Cu₃SrP₂ in C2/m | r²SCAN | CIELAB lightness L*: 72 | a* coordinate in CIELAB color space: -3 | CIE 1976 b* coordinate: -1 | CIELAB chroma C*: 3